Simulation summary

The reaction O-H* + HfCl4 → O-HfCl3* + HCl at a full inhibitor layer of butyl(dimethylamino)dimethylsilane (bound by SiMe2(nBu)(NMe2) + H* → SiC6H15* + C2H7N; 2.1 per nm²) on amorphous SiO2 with 4.1 OH per nm² (1.45 nm² cell, gas at 10 Pa) was studied in transition-state theory on optB88-vdW//r2SCAN+rVV10 (remark: not checked against measurements; an unconfirmed saddle; one patch of a glass that a learned potential made; the slab has a lower form; with estimated vibrations), where its Arrhenius activation energy of the reaction from the adsorbed state at 250 °C equals 0.82 eV, its base-10 logarithm of the unimolecular rate constant from the adsorbed state in s⁻¹ at 250 °C equals 5.2, its log10 kr (reverse reaction, kr in s⁻¹) at 250 °C equals 11.9 and its log10 of the reactive sticking probability at 250 °C equals -3.5.